Simulation summary

| Compound | Space group | Case | Functional | Result |
|---|---|---|---|---|
| SrThBr6 | R-3 | +2% biaxial strain in the (0001) plane, other dimensions held | PBEsol | E_strained − E_unstrained 1.664 meV per atom; average in-plane stress (σxx + σyy)/2 (tensile > 0) 0.321 GPa |
| HfPdAgAl | F-43m | at 5 GPa | r²SCAN+SOC | electronic density of states near the Fermi level (within about 0.2 eV) 0.367 states/eV per atom; Fermi velocity averaged over the Fermi surface 5.394 10⁵ m/s |
| ScZrY₂P₂ | Immm | biaxially strained by +1.6% in the (001) plane, cell otherwise fixed | r2SCAN | average nearest-neighbor distance ⟨dNN⟩ 2.893 angstrom; shortest Sc–X distance (X in the first shell) 2.854 angstrom; maximum first-shell Sc–neighbour separation r_max 2.896 angstrom |
| GeSi3C3Sn | Amm2 | - | HISS | electronic density of states near the Fermi level (within about 0.2 eV) 0.027 states/eV per atom; Hill shear modulus 120.4 GPa; Young's modulus (Voigt–Reuss–Hill average) 289.3 GPa; Poisson's ratio (Voigt–Reuss–Hill average) 0.201; Vickers hardness HV from an empirical formula 18.18 GPa; polycrystalline longitudinal elastic wave velocity vl 8.269 km s⁻¹ |
| GaBiO₃ | Cm | biaxially strained by +2% in the (001) plane, cell otherwise fixed | MACE-MPA-0 (machine-learned potential) | E_strained − E_unstrained 7.425 meV per atom; average in-plane stress (σxx + σyy)/2 (tensile > 0) 4.048 GPa |
| CsRbNaIrCl6 | F-43m | - | r2SCAN | average high-frequency dielectric constant 3.031; long-wavelength index of refraction (isotropic average) 1.741; signed birefringence (nε − nω) 0.000 |
| Al₂Ga₂As₃Sb | C2 | biaxially strained by -3% in the (001) plane | r2SCAN | wavenumber of the lowest-lying optical phonon at the Brillouin zone centre (negative if imaginary) 77.07 cm^-1 |
| Mg₂TeS | Cm | - | DD-PBE0 | theoretical bandgap 3.56 eV |